First-principles data

diamond(111), with one H on each top C atom, recoil ejection of C from the surface, C given 25.55 eV along the outward surface normal, 4 C-C bonds to the rest of the surface, Δz = 1.59 Å below the highest atom, 0.88 nm² cell, 0 K, single run
functional: r2SCAN molecular dynamics
height gained by the carbon atom after 39.54 fs: 3.52 angstrom
height gained by the carbon atom after 51.78 fs: 4.04 angstrom
height gained by the carbon atom after 63.2 fs: 4.51 angstrom